Calculated properties

At the rev-vdW-DF2 level, O adatom on Rh(111) already carrying 6.0 Cl atoms/nm² (1.01 nm² cell) shows a shortest bond from adsorbate O to surface Rh of 1.96 Å.